First-principles data

Compound, Symmetry, Theory, Remark, Calculated binding energy of the exciton associated with the optical gap [eV]
Tl2Ta3NbO11, C2/c, the Wannier-Mott model (on r²SCAN's masses and permittivity), by the Wannier-Mott model, 0.18
KPrCd2S4, P-3m1, the Wannier-Mott model (on r²SCAN's masses and permittivity), by the Wannier-Mott model; 4f levels left out, 0.09
K1 Li1 Sn2 Te3, "P63mc, no. 186", the Wannier-Mott model (on r²SCAN's masses and permittivity), by the Wannier-Mott model, 0.04
Al1 As1 Te1 Zn1, "Pmn21, no. 31", the Wannier-Mott model (on r²SCAN's masses and permittivity), by the Wannier-Mott model, 0.03
B5 Ge1 Si1, "Cm, no. 8", the Wannier-Mott model (on r²SCAN's masses and permittivity), by the Wannier-Mott model, 0.06
O1 Sr1 Te1 Zn1, "P3m1, no. 156", the Wannier-Mott model (on r²SCAN's masses and permittivity), by the Wannier-Mott model, 0.06